r2SCAN+rVV10 gives the (101) surface of Zn2SnS4 [I-42m] an electron affinity at the semilocal level of 4.49 eV and an ionisation potential from a semi-local functional of 6.62 eV.

r²SCAN gives the Mg2BN2Br (11-1) surface [C2/c, #15] a surface formation energy of 0.6 J/m².

r²SCAN gives Sr8Pd23PtO32 [I-4m2, #119] a formation energy from the elements of -1.3 eV per atom.

HSE predicts that PbTe5O11 [C2/c, #15] has a theoretical minimum direct band gap of 4.46 eV, a D_calc of 5.95 g/cm3 and an energy relative to competing phases of 10 meV per atom. Experimentally, PbTe5O11 (monoclinic) has a density of 6.34 g/cm³ (calculated from X-ray cell).

r²SCAN predicts that the (20-21) surface of Hf3AlC2 MAX phase [P63/mmc] has a surface formation energy of 2.2 J/m².

r²SCAN predicts that the Al12Pb (210) surface [I4/mmm, #139] has a surface formation energy of 0.8 J/m².

r²SCAN predicts that He(i) in Ba3CaRu2O9 [P6_3/mmc, #194] has a binding energy Eb of one inserted He atom of -1.06 eV, a volume change on inserting one He atom of 8.8 Å^3 and a net cell magnetic moment change ΔM for one added He atom of 0.00 μB.

r²SCAN predicts that Zr3Ni4Si4 [Immm, #71] has a cell volume per atom of 14 Å³ per atom.

r2SCANh predicts that Bi17Sc6AlO36 [P1] (remark: with spin-orbit coupling) has an energy relative to competing phases of 86 meV per atom.

the study of a defect (r2SCAN+rVV10, against HSE06's band edges) predicts that Cr(Ga) in Ag3InGa2Se6 [I-4, #82] has an E_form (mid-gap Fermi level, growth conditions favoring the defect) of 1.24 eV.

r2SCAN+rVV10 predicts that BaS3 [P21212] has an incompressibility of 35 GPa.

HSE06+D3 gives Cu2ZnSiTe4 [I-4, #82] a formation energy from the elements of -0.2 eV per atom.

r²SCAN gives V40C16Cl [P1, #1] (spin polarisation off) a theoretical band gap of 0.0 eV.

r²SCAN predicts that Tl4Bi [R-3m, #166] has a D_calc of 11.11 g/cm3, an energy relative to competing phases of 49 meV per atom, a cohesive energy of 2.10 eV per atom and an electronic density of states at the Fermi level N(EF) of 0.55 per eV per atom.

r2SCAN+rVV10 predicts that Cu16Cd8Sn7RuTe16S16 [Fmm2, #42] has a magnetic moment of 0.0 μB/atom.

r²SCAN predicts that TaCo2Al5 [I4/mmm, #139] has a G of 117 GPa and an elastic modulus (E) of 283 GPa.